Computed values

MgSn2O4 (Imma), neutral Sn-on-Mg antisite, 28-atom cell, from the pure elements | LDA | E_form 3.7 eV
ordered Ba₀.₇₅Sr₀.₂₅ (#225) | PBEsol | electronic density of states near the Fermi level (within about 0.4 eV) 1.428 states/eV per atom
CrSBr, sheet | rev-vdW-DF2 | maximum site-projected spin moment 2.928 μB
wurtzite AlN (P63mc), (10-10) surface, 8.1 Å film | PBEsol | ionization potential 5.7 eV; vs observed: AlN (P63mc): ionisation energy = 9.5 eV (air-exposed epitaxial film, unchanged after sputter and anneal, synchrotron ARUPS)